Simulation summary

With transition-state theory on r2SCAN+rVV10, we obtain for the reaction O-H* + SbCl3 → O-SbCl2* + HCl (first ligand exchange) on α-cristobalite SiO₂(101) terminated by 4.9 non-geminal single silanol groups per nm² (cell cross-section 1.63 nm² parallel to the surface) (remark: this method missed its lab check on barriers; the products lie above the transition state) a common logarithm of the barrier-crossing frequency per free site, in s⁻¹, from the gas at 1 Torr and 100 °C of 0.8, a common logarithm of the barrier-crossing frequency per free site, in s⁻¹, from the gas at 1 Torr and 200 °C of 0.7, a common logarithm of the barrier-crossing frequency per free site, in s⁻¹, from the gas at 1 Torr and 300 °C of 0.6, a common logarithm of the barrier-crossing frequency per free site, in s⁻¹, from the gas at 1 Torr and 400 °C of 0.6, a log₁₀ of the first-order rate constant for reaction from the adsorbed state, in s⁻¹, at 100 °C of 4.2 and a log₁₀ of the first-order rate constant for reaction from the adsorbed state, in s⁻¹, at 200 °C of 5.8.

With optB88-vdW//rev-vdW-DF2, we obtain for adsorbed N,N′-dimethylacetamidine on the Al/Ru-terminated (110) facet of RuAl (HMe-amd: N,N'-dimethylacetamidine) (remark: the same calculation in rev-vdW-DF2 missed its lab check on binding energies) a harmonic ΔG_ads at 200 °C, 10 Pa of -0.46 eV, a harmonic ΔG_ads at 300 °C, 10 Pa of -0.14 eV and a harmonic ΔG_ads at 400 °C, 10 Pa of 0.18 eV.

With LAK on r2SCAN geometries, we obtain for an H atom (neighbours Ga at 1.53 Å (which has 4 O); nearest O at 2.72 and 2.86 Å) at an O vacancy holding two H (charge 0; as two H on metals; the missing O was bonded to 2 In and 1 Ga; nearest metals Ga at 1.9 Å, Ga at 2.7 Å, In at 2.9 Å, Ga at 3.2 Å and In at 3.3 Å) in a-In-Ga-O (cation ratio In:Ga = 1:2) (remark: such values missed their lab check, which had only other elements; a learned potential made the glass) a ²H quadrupolar coupling constant (C_Q) of 0.083 MHz and an electric field gradient asymmetry parameter of 0.03.

With harmonic transition-state theory on r2SCAN+rVV10//rev-vdW-DF2, we obtain for the reaction Ir(C2H4)2(Cp)* → Ir(C2H4)(Cp)* + C2H4* on Ir(211) (remark: the same calculation in rev-vdW-DF2 missed its lab check on barriers; an adsorbate's ring lies on the surface, and has nearly left its metal; it probably has a faster way to split; only an estimate, as no saddle converged; further bonds break past the saddle) a log₁₀ of the forward rate constant k_f (s⁻¹) at 200 °C of 9.8, a log₁₀ of the forward rate constant k_f (s⁻¹) at 300 °C of 10.3, a log₁₀ of the forward rate constant k_f (s⁻¹) at 400 °C of 10.7 and a log10 of the reverse rate coefficient in s⁻¹ per surface site at 300 °C, for unit coverages of the reacting species of 6.8.